DFT results

vacuum-separated HfO2 (112) slab containing 8 cation planes and constructed from the tetragonal structure (space group P42/nmc), indexed on a 3.6 × 3.6 × 5.2 Å cell, with 1 × (O added as a peroxide) on each face per 36 Å² cell; r2SCAN+rVV10 (remark: not checked against measurements); surface energy (mean of both faces, relative to the crystal and free O2 at 0 K) 1.78 J/m²; E − E_ref (ref.: bulk monoclinic P21/c with isolated O2 at 0 K) 632.6 meV per cation; parent bulk phase energy with the monoclinic (P21/c) bulk set to zero 127.8 meV per cation; oxygen adsorption energy E_ads per adatom in the peroxo configuration, with respect to the clean film and O2 (exothermic if negative) -0.699 eV; magnitude of the vacuum-level step across the film 1.06 eV; change in ionization potential relative to the bare film (from the bulk VBM, averaged over both surfaces) 1.82 eV
free-standing (111) slab of monoclinic (P21/c) ZrO2 with 5 cation layers, with 4 × (O replaced by 2 F) on each face per 49 Å² cell; PBEsol on r2SCAN+rVV10 geometries (remark: not checked against measurements); surface energy (mean of both faces, relative to the crystal and free HF and H2O at 0 K) -0.75 J/m²; E_form referenced to monoclinic P21/c bulk and free molecular HF and H2O at 0 K -230.2 meV per cation; energy of the exchange reaction between the bare film and HF, evolving H2O, per O replaced by 2 F (negative if exothermic) -1.565 eV; magnitude of the vacuum-level step across the film 0.00 eV
free-standing (-111) slab of monoclinic (P21/c) Hf0.5Zr0.5O2 with 5 cation layers, Hf and Zr in alternate planes, with 2 × (O replaced by NH) on each face per 44 Å² cell; r2SCAN+rVV10 (remark: not checked against measurements); surface energy (mean of both faces, relative to the crystal and free NH3 and H2O at 0 K) 2.15 J/m²; E_form referenced to monoclinic P21/c bulk and free molecular NH3 and H2O at 0 K 588.8 meV per cation; surface functionalization energy per O replaced by NH (from the bare film, reactant NH3, byproduct H2O, negative if downhill) 0.983 eV
unsupported (100) thin film of I41/amd anatase TiO2 with a thickness of 6 metal-atom layers, bare; r2SCAN+rVV10 (remark: not checked against measurements); surface energy (mean of both faces) 0.95 J/m²; magnitude of the vacuum-level step across the film 0.00 eV